NaBa2RuO6 (space group Fm-3m), (110) surface, 5.8 Å film | HISS | net magnetization: 0.10 Bohr magnetons per atom
BaSr₃Pt₄Te₄ (space group No. 12) | PET-MAD-S 1.6+D3(BJ) (machine-learned potential) | transverse sound velocity vt of the polycrystalline aggregate: 1.832 km s⁻¹ | θD from the mean sound velocity: 203.8 K